Computed values

formula & symmetry & case & functional & result \\
\hline
GaCdZr4 & I422 & +2% uniaxial strain along [110] & MACE-MPA-0 (machine-learned potential) & lowest optical phonon at the zone centre (negative if imaginary) 49.23 cm⁻¹ \\
Cu5Co & P4/mmm & - & vdW-DF-C09 & density of states within about 0.2 eV of the Fermi level 0.619 states/eV per atom; spin polarisation near the Fermi level -51.34 %; largest spin moment on one atom 1.595 μB \\
ZrHf2Se5S & Cm & - & GW (G0W0@r²SCAN) & computed band gap 1.23 eV \\
CsK2LiCl4 & Cmmm & - & rev-vdW-DF2 & bulk modulus 19 GPa \\